Ca2CuSb2 [Cmc21, No. 36] was studied in r²SCAN+rVV10, where its Vzz at the Cu nucleus equals -1.26 ×10²¹ V/m², its ηQ(Cu) equals 0.60, its Cu quadrupolar coupling magnitude equals 6.69 MHz and its highest-frequency Cu NQR line equals 3.54 MHz. Within DFT (r2SCAN), Ti2AuGa [Cmmm, No. 65] is found to have a shortest Ti–Au bond length of 2.83 angstrom and a shortest Ti–Ga bond length of 2.83 angstrom. Within r²SCAN+rVV10 shifted to the HSE06 gap, SrSb2S4 [Cc, No. 9] is found to have a theoretical energy difference ΔE (absorption onset minus band gap) of 0.16 eV, a direct-transition absorption onset at α = 10 × 10⁴ cm⁻¹ of 2.69 eV, an absorption coefficient at 589 nm from direct transitions of 0.00 per μm and a limiting efficiency of a 0.5-micrometre-thick solar cell based on the direct absorption spectrum of 12.7 %. CeNiCl6 [P-31m, No. 162] was studied in r²SCAN+U+rVV10 shifted to the HSE06 gap, where its ordinary index no at 589 nm (E ⊥ c) equals 1.93 and its RI at 589 nm (along c) equals 2.17.